| compound | case | method | remark | result |
|---|---|---|---|---|
| Li/Ga co-substituted wurtzite ZnO with cation-site fractions of 8.33% Li and 8.33% Ga | cell and ions relaxed to zero stress, single Zn$_{40}$Li$_{4}$Ga$_{4}$O$_{48}$ SQS cell | r2SCAN+rVV10 | not checked against measurements | square of the thickness-mode electromechanical coupling factor k$_{t}$ 9.5 % |
| gas-phase dissociation SnMe(OH)3⁻ → Sn(OH)3⁻ + CH3 | - | ωB97M-V//ωB97X-D3(BJ) | not checked against measurements | E$_{diss}$ at 0 K 0.37 eV |